Simulation summary

Ru2CrV (P4/mmm) / GGA-PBEsol (remark: doubtful: the cell and its end members may not have kept one structure) / mixing enthalpy with respect to Pm-3m VRu and Pm-3m CrRu: -25.76 meV atom⁻¹